Relaxed structures from a DFT study of the C vacancy at the Si core of the Frank partial of vacancy type in SiC (P63mc)

They can include metastable forms and reference structures, such as a clean host or a free molecule. Learned potentials proposed many of the starting structures, and made any amorphous part.

The defect in the dipole's cell (C359Si360, charge +1, net moment 1 μB), relaxed in r2SCAN:
719
Lattice="15.9459 -19.0004 0.0069 16.0182 19.0004 0.1043 0 0 12.3107" pbc="T T T"
Si 21.267 -10.879 0.049
C 15.935 -9.073 0.032
C 14.191 -6.491 0.049
C 21.254 -8.988 0.059
Si 19.473 -8.431 0.052
Si 24.796 -8.027 0.076
C 19.48 -6.541 0.073
C 24.795 -6.148 0.079
Si 15.976 -5.931 0.066
Si 21.234 -5.858 0.079
Si 26.509 -5.241 0.086
C 16.023 -4.06 0.099
C 21.249 -3.986 0.098
C 10.706 -3.711 0.066
Si 17.784 -3.44 0.103
Si 12.543 -3.338 0.099
Si 22.982 -3.29 0.087
C 26.465 -3.284 0.092
C 17.862 -1.564 0.133
Si 16.12 -0.935 0.147
Si 21.307 -0.923 0.114
C 8.99 2.867 0.12
C 19.478 3.425 0.125
Si 21.231 4.001 0.101
Si 16.026 4.061 0.138
C 10.69 5.61 0.115
Si 7.121 5.751 0.069
C 21.275 5.85 0.091
C 16.01 5.933 0.113
Si 12.457 6.381 0.115
Si 17.768 6.574 0.102
C 7.129 7.661 0.069
C 12.467 8.261 0.097
C 17.769 8.465 0.085
Si 10.659 8.691 0.09
Si 15.991 9.082 0.088
C 10.66 10.577 0.076
C 12.687 -1.512 0.178
Si 10.976 -0.869 0.229
C 16.118 0.932 0.175
C 21.183 0.909 0.174
Si 14.38 1.552 0.196
Si 19.466 1.559 0.163
C 14.29 3.413 0.153
Si 10.733 3.75 0.151
C 11.041 0.919 0.288
Si 9.221 1.025 0.396
Si 6.358 0.231 1.227
C 7.997 -3.321 1.409
Si 4.46 -2.306 1.425
C 4.497 -0.357 1.353
Si 0.805 0.329 1.441
C 16.796 -16.748 1.48
C 18.625 -14.196 1.525
C 13.253 -14.021 1.51
Si 15.048 -13.475 1.521
C 15.048 -11.563 1.547
C 9.728 -11.119 1.52
Si 13.287 -10.827 1.54
C 7.944 -8.398 1.502
Si 11.512 -8.154 1.54
C 6.164 -5.679 1.48
Si 7.969 -5.228 1.464
C 2.631 -2.901 1.456
C 6.353 2.287 1.483
Si 2.676 2.882 1.477
Si 20.413 -13.514 1.552
C 20.405 -11.584 1.578
Si 18.611 -10.993 1.565
C 18.598 -9.093 1.583
C 13.264 -8.936 1.556
C 23.925 -8.737 1.609
Si 16.829 -8.457 1.578
Si 22.121 -8.294 1.602
C 16.84 -6.567 1.602
C 22.123 -6.417 1.616
C 11.516 -6.271 1.557
Si 18.604 -5.938 1.614
Si 13.334 -5.835 1.59
Si 23.871 -5.677 1.615
C 18.637 -4.063 1.638
C 13.392 -3.985 1.634
C 23.853 -3.831 1.624
Si 15.174 -3.42 1.643
Si 20.384 -3.408 1.643
Si 9.814 -3.013 1.608
Si 25.481 -2.866 1.63
C 29.113 -2.922 1.595
C 30.91 -0.299 1.567
C 27.429 2.579 1.566
Si 29.236 3.057 1.585
Si 8.04 3.311 1.633
C 22.098 3.33 1.631
Si 23.897 3.729 1.559
C 8.032 5.223 1.62
C 23.939 5.589 1.59
C 18.641 5.931 1.644
Si 25.754 5.981 1.605
Si 9.778 6.103 1.646
Si 15.123 6.541 1.65
Si 20.415 6.505 1.631
C 9.798 7.989 1.631
Si 7.983 8.381 1.61
C 15.122 8.428 1.631
C 20.419 8.384 1.616
Si 23.997 8.712 1.608
Si 13.328 8.949 1.632
Si 18.656 9.077 1.621
C 13.318 10.851 1.616
C 18.643 10.975 1.608
Si 11.509 11.312 1.613
Si 22.203 11.41 1.602
Si 16.859 11.635 1.609
C 11.494 13.234 1.607
C 16.843 13.558 1.595
Si 13.22 14.098 1.6
Si 18.641 14.174 1.585
Si 14.98 16.76 1.577
C 15.27 -1.555 1.685
C 20.474 -1.543 1.669
Si 13.542 -0.916 1.714
Si 18.713 -0.942 1.677
Si 24.038 -0.946 1.693
Si 27.289 0.633 1.67
C 13.564 0.927 1.746
C 18.69 0.926 1.719
Si 22.059 1.51 1.663
Si 16.947 1.564 1.714
C 11.678 3.324 1.701
C 16.893 3.44 1.68
Si 13.407 3.994 1.688
Si 18.635 4.059 1.667
C 13.371 5.846 1.657
C 9.947 -1.18 1.797
Si 11.824 1.509 1.801
C 8.763 -0.07 2.045
C 7.283 -0.561 2.613
Si 25.043 1 2.758
Si 7.181 -2.512 2.904
Si 3.575 0.307 2.927
C 14.068 -16.682 3.021
Si 15.896 -16.089 3.027
Si 8.846 -7.856 3.04
C 8.83 -5.957 3.02
Si 5.314 -4.95 3.012
C 5.346 -3.005 2.974
C 1.728 -0.322 2.97
C 3.595 2.24 3.007
Si 5.411 2.91 3.031
C 24.726 2.9 3.023
C 15.926 -14.166 3.055
Si 17.723 -13.551 3.069
Si 12.388 -13.305 3.053
C 17.722 -11.633 3.098
C 12.381 -11.394 3.074
Si 15.947 -10.966 3.092
Si 21.267 -10.88 3.125
Si 10.635 -10.581 3.062
C 15.936 -9.072 3.111
C 21.253 -8.99 3.133
C 10.598 -8.689 3.071
Si 14.177 -8.369 3.102
Si 19.471 -8.435 3.129
Si 24.798 -8.03 3.148
C 14.192 -6.491 3.127
C 19.475 -6.548 3.15
C 24.799 -6.153 3.149
Si 15.976 -5.932 3.144
Si 10.658 -5.576 3.095
Si 26.517 -5.243 3.146
C 10.705 -3.711 3.143
C 26.487 -3.288 3.145
Si 28.185 -2.32 3.139
C 28.168 -0.261 3.137
Si 30.02 0.363 3.121
Si 26.573 3.313 3.114
C 5.388 4.875 3.083
C 26.598 5.224 3.146
Si 7.121 5.751 3.146
Si 23.085 6.303 3.13
C 7.13 7.66 3.146
C 23.081 8.181 3.143
C 21.306 10.839 3.143
Si 19.54 11.584 3.143
C 14.149 13.501 3.14
C 19.529 13.505 3.127
Si 15.932 14.191 3.132
C 15.908 16.121 3.116
Si 17.735 16.753 3.099
Si 21.227 -5.87 3.159
C 16.023 -4.061 3.177
C 21.237 -4.007 3.176
Si 17.784 -3.441 3.182
Si 12.543 -3.338 3.176
Si 22.971 -3.336 3.175
C 17.862 -1.566 3.213
C 23.082 -1.471 3.209
Si 16.121 -0.938 3.225
Si 21.328 -0.939 3.227
Si 19.57 1.552 3.243
C 8.989 2.867 3.197
C 14.292 3.412 3.231
C 19.503 3.415 3.202
Si 10.732 3.75 3.228
Si 21.26 3.971 3.196
Si 16.028 4.06 3.216
C 10.689 5.61 3.192
C 21.285 5.829 3.162
C 16.01 5.933 3.19
Si 12.456 6.381 3.192
Si 17.769 6.573 3.18
C 12.468 8.261 3.174
C 17.768 8.463 3.162
Si 10.66 8.69 3.167
Si 21.326 8.948 3.15
Si 15.991 9.082 3.166
C 10.662 10.575 3.151
C 15.975 10.985 3.151
Si 14.176 11.559 3.151
C 12.685 -1.513 3.255
Si 10.975 -0.87 3.307
C 16.122 0.928 3.252
C 21.38 0.905 3.274
Si 14.384 1.552 3.274
C 11.04 0.919 3.365
Si 9.22 1.025 3.474
Si 6.358 0.231 4.305
C 4.497 -0.357 4.432
Si 7.969 -5.228 4.542
C 7.997 -3.321 4.487
C 2.631 -2.901 4.535
Si 4.46 -2.306 4.504
Si 0.812 0.327 4.527
C 25.385 0.355 4.51
C 16.798 -16.749 4.561
C 18.626 -14.197 4.604
C 13.242 -14.04 4.587
Si 15.041 -13.486 4.597
Si 20.413 -13.515 4.63
C 15.044 -11.569 4.623
C 9.73 -11.116 4.598
Si 18.611 -10.995 4.644
Si 13.287 -10.827 4.617
C 13.264 -8.935 4.633
C 7.944 -8.398 4.577
Si 11.512 -8.154 4.616
C 11.515 -6.271 4.634
C 6.164 -5.679 4.557
C 6.353 2.287 4.561
Si 2.676 2.881 4.556
Si 23.902 3.722 4.615
C 23.948 5.589 4.641
C 20.405 -11.584 4.656
C 18.598 -9.095 4.662
C 23.926 -8.739 4.686
Si 16.829 -8.457 4.657
Si 22.117 -8.306 4.68
C 16.84 -6.568 4.681
C 22.114 -6.439 4.694
Si 18.604 -5.94 4.692
Si 13.334 -5.836 4.668
Si 23.863 -5.722 4.697
C 18.636 -4.065 4.716
C 13.391 -3.986 4.711
C 23.838 -3.908 4.702
Si 15.173 -3.421 4.721
Si 20.383 -3.41 4.721
Si 9.814 -3.013 4.686
Si 25.489 -2.989 4.699
C 29.121 -2.93 4.677
Si 24.221 -1.135 4.671
C 30.93 -0.301 4.657
Si 27.278 0.497 4.651
C 27.391 2.505 4.655
Si 29.211 3.027 4.668
Si 8.04 3.311 4.71
C 22.107 3.331 4.731
Si 18.644 4.053 4.743
C 8.032 5.223 4.697
C 13.371 5.845 4.734
C 18.644 5.927 4.717
Si 25.759 5.986 4.683
Si 9.778 6.102 4.723
Si 15.123 6.541 4.726
Si 20.419 6.499 4.701
C 9.799 7.988 4.708
Si 7.984 8.38 4.688
C 15.123 8.427 4.708
C 20.421 8.381 4.689
Si 23.997 8.712 4.682
Si 13.328 8.948 4.709
Si 18.657 9.076 4.696
C 13.318 10.85 4.693
C 18.643 10.974 4.685
Si 11.51 11.309 4.688
Si 22.203 11.411 4.679
Si 16.86 11.635 4.687
C 11.493 13.233 4.679
C 16.842 13.557 4.673
Si 13.222 14.093 4.679
Si 18.641 14.174 4.663
Si 14.988 16.758 4.659
C 15.268 -1.556 4.762
C 20.466 -1.544 4.757
Si 13.541 -0.916 4.791
Si 18.715 -0.943 4.756
C 13.563 0.926 4.82
C 18.724 0.925 4.777
Si 16.967 1.563 4.777
C 11.678 3.324 4.778
C 16.899 3.438 4.753
Si 13.406 3.994 4.764
C 9.946 -1.18 4.875
Si 11.823 1.509 4.877
Si 22.216 1.489 4.906
C 8.762 -0.07 5.123
C 7.282 -0.561 5.691
Si 24.514 1.245 5.901
Si 7.18 -2.512 5.981
Si 3.575 0.307 6.008
C 14.056 -16.692 6.101
Si 15.888 -16.095 6.105
C 15.921 -14.171 6.133
Si 17.72 -13.554 6.146
Si 12.389 -13.301 6.129
Si 10.638 -10.577 6.139
C 10.599 -8.686 6.149
Si 8.846 -7.856 6.117
C 8.83 -5.957 6.097
Si 5.313 -4.95 6.09
C 5.346 -3.005 6.053
C 1.731 -0.323 6.054
C 3.594 2.239 6.086
Si 5.411 2.91 6.11
C 17.72 -11.635 6.175
C 12.385 -11.39 6.152
Si 15.945 -10.97 6.169
Si 21.267 -10.883 6.204
C 15.935 -9.075 6.188
C 21.252 -8.995 6.213
Si 14.176 -8.369 6.18
Si 19.472 -8.435 6.207
Si 24.8 -8.04 6.231
C 14.191 -6.491 6.204
C 19.477 -6.547 6.228
C 24.801 -6.169 6.234
Si 15.976 -5.932 6.222
Si 21.23 -5.869 6.234
Si 10.657 -5.576 6.172
Si 26.522 -5.263 6.232
C 10.705 -3.711 6.221
Si 22.984 -3.328 6.235
C 26.495 -3.33 6.233
Si 28.173 -2.335 6.216
C 23.146 -1.431 6.225
C 28.112 -0.278 6.195
Si 29.995 0.356 6.195
C 24.718 3.064 6.155
Si 26.562 3.314 6.195
C 5.388 4.875 6.162
C 26.609 5.235 6.219
Si 7.121 5.75 6.224
C 21.281 5.838 6.238
Si 23.083 6.304 6.197
C 7.13 7.659 6.224
C 23.082 8.183 6.215
C 17.769 8.463 6.238
Si 10.662 8.687 6.245
Si 21.326 8.948 6.224
Si 15.992 9.081 6.243
C 10.666 10.571 6.229
C 21.306 10.839 6.219
C 15.975 10.984 6.229
Si 14.175 11.557 6.23
Si 19.54 11.585 6.22
C 14.148 13.499 6.22
C 19.529 13.505 6.205
Si 15.932 14.19 6.212
C 15.909 16.119 6.199
Si 17.735 16.752 6.179
C 16.022 -4.061 6.254
C 21.244 -4.001 6.252
Si 17.783 -3.441 6.259
Si 12.543 -3.338 6.254
C 17.858 -1.566 6.288
C 12.685 -1.513 6.332
Si 16.12 -0.937 6.3
Si 21.349 -0.923 6.294
C 16.125 0.93 6.315
Si 19.543 1.549 6.335
Si 14.385 1.552 6.343
C 8.989 2.867 6.275
C 14.292 3.412 6.305
C 19.496 3.418 6.282
Si 10.732 3.75 6.305
Si 21.254 3.98 6.265
Si 16.028 4.059 6.289
C 10.69 5.61 6.27
C 16.01 5.932 6.265
Si 12.457 6.38 6.269
Si 17.77 6.572 6.253
C 12.47 8.259 6.252
Si 10.975 -0.87 6.384
C 11.04 0.919 6.441
C 21.283 0.909 6.394
Si 9.22 1.025 6.551
Si 6.358 0.23 7.384
C 4.497 -0.357 7.512
C 25.263 0.445 7.533
C 16.791 -16.752 7.638
C 6.164 -5.679 7.635
Si 7.969 -5.228 7.619
C 7.997 -3.321 7.564
C 2.63 -2.902 7.614
Si 4.46 -2.306 7.582
Si 0.801 0.325 7.604
C 6.353 2.287 7.639
Si 2.673 2.88 7.633
C 18.623 -14.198 7.682
C 13.238 -14.041 7.664
Si 15.038 -13.488 7.675
Si 20.412 -13.516 7.708
C 15.044 -11.571 7.702
C 20.404 -11.585 7.735
C 9.733 -11.109 7.675
Si 18.61 -10.995 7.722
Si 13.288 -10.825 7.695
C 18.598 -9.095 7.74
C 13.264 -8.934 7.711
Si 16.828 -8.458 7.734
C 7.944 -8.397 7.654
Si 11.512 -8.152 7.694
C 11.516 -6.27 7.712
Si 13.334 -5.835 7.745
Si 24.219 -1.113 7.726
C 30.906 -0.305 7.734
Si 27.198 0.527 7.685
C 27.373 2.513 7.732
Si 29.198 3.025 7.745
Si 23.882 3.788 7.707
C 23.938 5.632 7.732
Si 18.64 14.173 7.741
Si 14.978 16.756 7.738
C 23.925 -8.742 7.767
Si 22.118 -8.305 7.757
C 16.839 -6.568 7.758
C 22.115 -6.436 7.771
Si 18.604 -5.939 7.768
Si 23.863 -5.713 7.771
C 18.637 -4.065 7.792
C 13.391 -3.985 7.789
C 23.839 -3.892 7.775
Si 15.173 -3.42 7.798
Si 20.384 -3.41 7.794
Si 9.814 -3.013 7.763
Si 25.492 -2.977 7.771
C 29.112 -2.931 7.758
C 15.267 -1.554 7.838
C 20.475 -1.548 7.82
Si 18.714 -0.941 7.826
Si 8.04 3.311 7.788
C 16.89 3.44 7.829
C 22.092 3.355 7.811
Si 13.407 3.993 7.841
Si 18.632 4.059 7.814
C 8.033 5.223 7.776
C 13.372 5.845 7.811
C 18.641 5.932 7.793
Si 25.76 5.995 7.757
Si 9.779 6.102 7.801
Si 15.124 6.54 7.803
Si 20.414 6.51 7.774
C 9.8 7.988 7.786
Si 7.984 8.378 7.767
C 15.124 8.426 7.785
C 20.419 8.389 7.766
Si 23.997 8.713 7.758
Si 13.33 8.947 7.787
Si 18.656 9.078 7.773
C 13.32 10.848 7.772
C 18.642 10.976 7.762
Si 11.511 11.304 7.769
Si 22.202 11.411 7.756
Si 16.858 11.635 7.765
C 11.495 13.222 7.766
C 16.841 13.558 7.753
Si 13.219 14.092 7.759
Si 13.541 -0.915 7.867
C 13.564 0.927 7.893
C 18.677 0.925 7.854
Si 16.943 1.564 7.854
C 11.678 3.324 7.855
C 9.947 -1.18 7.953
Si 11.824 1.509 7.953
Si 22.149 1.512 7.979
C 8.763 -0.07 8.201
C 7.284 -0.561 8.769
Si 24.448 1.271 8.989
C 5.347 -3.006 9.13
Si 7.181 -2.513 9.059
C 1.722 -0.324 9.131
Si 3.572 0.306 9.085
C 14.047 -16.692 9.177
Si 15.883 -16.096 9.181
C 15.918 -14.172 9.21
Si 17.719 -13.554 9.224
Si 12.386 -13.301 9.205
C 12.384 -11.39 9.229
Si 15.944 -10.97 9.246
Si 10.639 -10.575 9.217
C 10.599 -8.685 9.227
Si 8.845 -7.857 9.195
C 8.83 -5.957 9.175
Si 5.314 -4.95 9.167
C 3.593 2.238 9.163
Si 5.41 2.91 9.187
C 24.697 3.084 9.235
C 5.388 4.874 9.239
C 17.719 -11.635 9.254
Si 21.267 -10.882 9.282
C 15.935 -9.075 9.266
C 21.253 -8.992 9.291
Si 14.176 -8.369 9.258
Si 19.472 -8.434 9.285
Si 24.797 -8.034 9.31
C 14.191 -6.491 9.282
C 19.477 -6.545 9.305
C 24.796 -6.159 9.314
Si 15.976 -5.932 9.299
Si 21.231 -5.867 9.31
Si 10.658 -5.576 9.25
Si 26.518 -5.26 9.311
C 16.022 -4.06 9.332
C 21.244 -3.999 9.327
C 10.705 -3.711 9.299
Si 17.783 -3.441 9.335
Si 12.543 -3.338 9.332
Si 22.979 -3.316 9.307
C 26.486 -3.327 9.311
Si 28.155 -2.326 9.291
C 23.135 -1.415 9.292
C 28.044 -0.267 9.261
Si 29.962 0.359 9.266
Si 26.548 3.319 9.27
Si 21.228 4.007 9.33
C 26.604 5.238 9.296
C 10.69 5.61 9.348
Si 7.121 5.75 9.302
C 16.009 5.934 9.344
C 21.272 5.857 9.314
Si 23.074 6.325 9.28
Si 12.458 6.38 9.347
Si 17.768 6.575 9.331
C 7.13 7.66 9.303
C 23.079 8.196 9.297
C 12.469 8.26 9.33
C 17.769 8.466 9.316
Si 10.661 8.689 9.324
Si 21.323 8.953 9.304
Si 15.991 9.082 9.321
C 10.663 10.574 9.31
C 21.304 10.842 9.297
C 15.974 10.985 9.307
Si 14.174 11.558 9.309
Si 19.539 11.586 9.298
C 14.145 13.502 9.301
C 19.529 13.505 9.282
Si 15.929 14.191 9.291
C 15.903 16.12 9.278
Si 17.731 16.751 9.257
C 17.858 -1.566 9.362
C 12.687 -1.512 9.41
Si 16.118 -0.935 9.376
Si 21.333 -0.921 9.359
C 16.11 0.931 9.396
C 21.214 0.911 9.444
Si 14.377 1.553 9.423
Si 19.49 1.555 9.397
C 8.99 2.867 9.353
C 14.289 3.413 9.384
C 19.477 3.425 9.356
Si 10.733 3.75 9.383
Si 16.024 4.061 9.367
Si 10.976 -0.869 9.462
C 11.042 0.919 9.519
Si 9.222 1.026 9.629
Si 6.359 0.23 10.46
C 7.997 -3.321 10.642
C 4.497 -0.357 10.587
C 25.234 0.451 10.644
C 16.791 -16.751 10.713
C 13.236 -14.041 10.742
C 7.944 -8.397 10.735
C 6.164 -5.679 10.713
Si 7.969 -5.228 10.697
C 2.63 -2.902 10.69
Si 4.46 -2.307 10.659
Si 0.794 0.328 10.68
C 6.353 2.287 10.716
Si 2.674 2.88 10.709
C 18.624 -14.198 10.758
Si 15.037 -13.488 10.753
Si 20.412 -13.515 10.785
C 15.043 -11.571 10.78
C 20.404 -11.584 10.812
C 9.732 -11.109 10.752
Si 18.611 -10.994 10.799
Si 13.286 -10.826 10.772
C 18.598 -9.093 10.818
C 13.264 -8.935 10.789
C 23.925 -8.737 10.845
Si 16.829 -8.457 10.811
Si 22.118 -8.3 10.835
Si 11.512 -8.153 10.773
C 16.84 -6.567 10.836
C 22.115 -6.429 10.85
C 11.516 -6.271 10.79
Si 18.604 -5.938 10.846
Si 13.334 -5.835 10.823
Si 9.815 -3.013 10.841
Si 25.488 -2.965 10.848
C 29.1 -2.916 10.838
Si 24.2 -1.11 10.807
C 30.882 -0.301 10.808
Si 27.169 0.545 10.784
C 27.368 2.515 10.805
Si 29.197 3.027 10.82
Si 23.86 3.804 10.773
C 23.934 5.639 10.817
Si 25.759 5.995 10.836
Si 7.983 8.381 10.844
C 20.419 8.389 10.848
Si 23.996 8.714 10.841
C 18.642 10.976 10.841
Si 22.202 11.411 10.835
Si 16.859 11.636 10.843
C 16.842 13.558 10.829
Si 13.215 14.1 10.839
Si 18.641 14.173 10.818
Si 14.969 16.76 10.816
Si 23.858 -5.698 10.85
C 18.637 -4.064 10.87
C 13.392 -3.985 10.867
C 23.831 -3.87 10.856
Si 15.174 -3.419 10.876
Si 20.384 -3.41 10.869
C 15.27 -1.553 10.917
C 20.465 -1.55 10.889
Si 13.542 -0.915 10.947
Si 18.704 -0.94 10.901
C 18.656 0.927 10.931
Si 16.927 1.565 10.934
Si 8.04 3.311 10.866
C 11.678 3.324 10.934
C 16.885 3.442 10.909
C 22.062 3.387 10.871
Si 13.406 3.994 10.921
Si 18.626 4.063 10.893
C 8.033 5.223 10.853
C 13.372 5.846 10.89
C 18.639 5.935 10.874
Si 9.778 6.103 10.879
Si 15.124 6.541 10.882
Si 20.413 6.512 10.858
C 9.798 7.989 10.864
C 15.123 8.428 10.864
Si 13.328 8.949 10.865
Si 18.655 9.079 10.853
C 13.316 10.851 10.85
Si 11.508 11.312 10.85
C 11.489 13.237 10.85
C 9.948 -1.18 11.03
C 13.564 0.928 10.977
Si 11.824 1.509 11.033
Si 22.035 1.545 10.974
C 8.764 -0.069 11.278
C 7.284 -0.561 11.846
Si 24.19 1.356 11.85
Si 7.181 -2.512 12.137
Si 5.314 -4.95 12.245
C 5.347 -3.005 12.207
C 1.725 -0.323 12.202
Si 3.573 0.307 12.159
C 3.594 2.239 12.239
C 14.058 -16.682 12.251
Si 15.891 -16.092 12.256
C 15.922 -14.168 12.288
Si 17.721 -13.552 12.301
Si 12.386 -13.302 12.284
C 17.721 -11.634 12.33
C 12.382 -11.391 12.306
Si 15.946 -10.966 12.323
Si 10.636 -10.578 12.296
C 10.598 -8.687 12.306
Si 14.176 -8.369 12.335
Si 8.846 -7.856 12.274
C 8.83 -5.956 12.254
Si 10.658 -5.576 12.328
Si 5.41 2.91 12.264
C 24.701 3.052 12.304
Si 26.558 3.309 12.339
C 5.388 4.875 12.316
C 15.905 16.121 12.35
Si 17.732 16.752 12.332
Si 28.146 -2.311 12.379
C 23.123 -1.372 12.383
C 28.004 -0.241 12.366
Si 29.966 0.374 12.354
C 26.599 5.228 12.374
Si 23.079 6.31 12.373
C 23.081 8.186 12.38
Si 21.324 8.95 12.385
C 21.305 10.84 12.376
C 15.974 10.985 12.385
Si 14.175 11.559 12.385
Si 19.54 11.585 12.376
C 14.148 13.502 12.374
C 19.529 13.505 12.36
Si 15.931 14.191 12.366
